Simulation summary

pair of neutral Mn and Pb atoms in vacuum, ΔE = E_pair − ΣE_atom, lowest electronic state identified by scalar-relativistic LDA (remark: not checked against measurements; lacks spin-orbit coupling, which matters here) -> interaction potential at an internuclear distance of 1.6 Å 13.24 eV, interaction potential at an internuclear distance of 1.8 Å 3.988 eV, interaction potential at an internuclear distance of 2 Å -0.182 eV, interaction potential at an internuclear distance of 2.2 Å -1.893 eV, interaction potential at an internuclear distance of 2.4 Å -2.448 eV
pair of neutral He and F atoms in vacuum, ΔE = E_pair − ΣE_atom, lowest electronic state identified by scalar-relativistic MP2 (remark: not checked against measurements) -> interaction potential at an internuclear distance of 0.25 Å 295.8 eV, interaction potential at an internuclear distance of 0.3 Å 191.4 eV, interaction potential at an internuclear distance of 0.35 Å 127.3 eV, interaction potential at an internuclear distance of 0.4 Å 86.81 eV, interaction potential at an internuclear distance of 0.45 Å 60.66 eV, interaction potential at an internuclear distance of 0.5 Å 43.55 eV
an isolated pair of neutral S and Ru atoms, lowest electronic state found, relative to the separate atoms by scalar-relativistic CCSD(T) (remark: not checked against measurements; less sure, as one determinant describes the pair poorly) -> interaction potential at an internuclear distance of 0.8 Å 279.8 eV
pair of neutral Ga and Lu atoms in vacuum, ΔE = E_pair − ΣE_atom, lowest electronic state identified by scalar-relativistic r²SCAN (remark: not checked against measurements) -> interaction potential at an internuclear distance of 0.8 Å 437.1 eV, interaction potential at an internuclear distance of 0.9 Å 263.9 eV, interaction potential at an internuclear distance of 1 Å 164.4 eV, interaction potential at an internuclear distance of 1.1 Å 104.3 eV, interaction potential at an internuclear distance of 1.2 Å 66.90 eV, interaction potential at an internuclear distance of 1.3 Å 43.37 eV
pair of neutral Cl and Ar atoms in vacuum, ΔE = E_pair − ΣE_atom, lowest electronic state identified by scalar-relativistic ωB97M-V (remark: not checked against measurements) -> interaction potential at an internuclear distance of 0.45 Å 985.0 eV, interaction potential at an internuclear distance of 0.5 Å 742.9 eV, interaction potential at an internuclear distance of 0.6 Å 455.9 eV, interaction potential at an internuclear distance of 0.7 Å 301.6 eV, interaction potential at an internuclear distance of 0.8 Å 204.3 eV, interaction potential at an internuclear distance of 0.9 Å 134.1 eV
pair of neutral O and Sn atoms in vacuum, ΔE = E_pair − ΣE_atom, lowest electronic state identified by scalar-relativistic r²SCAN (remark: not checked against measurements) -> interaction potential at an internuclear distance of 0.5 Å 818.4 eV, interaction potential at an internuclear distance of 0.6 Å 456.8 eV, interaction potential at an internuclear distance of 0.7 Å 267.2 eV, interaction potential at an internuclear distance of 0.8 Å 162.7 eV, interaction potential at an internuclear distance of 0.9 Å 101.9 eV, interaction potential at an internuclear distance of 1 Å 64.17 eV
an isolated pair of neutral Cl and Tl atoms, lowest electronic state found, relative to the separate atoms by scalar-relativistic Hartree-Fock (remark: not checked against measurements) -> interaction potential at an internuclear distance of 0.7 Å 666.2 eV, interaction potential at an internuclear distance of 0.8 Å 403.0 eV, interaction potential at an internuclear distance of 0.9 Å 250.2 eV
pair of neutral Ar and Au atoms in vacuum, ΔE = E_pair − ΣE_atom, lowest electronic state identified by scalar-relativistic LDA (remark: not checked against measurements) -> interaction potential at an internuclear distance of 2.2 Å 0.401 eV, interaction potential at an internuclear distance of 2.4 Å 0.022 eV, interaction potential at an internuclear distance of 2.6 Å -0.108 eV, interaction potential at an internuclear distance of 2.8 Å -0.141 eV, interaction potential at an internuclear distance of 3 Å -0.136 eV